{"compound": "Ge2As2Te5", "space_group": "P-3m1", "measured": "density 6.3 g/cm³ (trigonal, X-ray density)", "method": "optB86b-vdW", "density [g/cm³]": 6.26, "energy above competing phases [meV/atom]": 7}
{"compound": "PbGeTe2", "space_group": "R3m", "method": "r2SCAN+rVV10", "static permittivity": 291}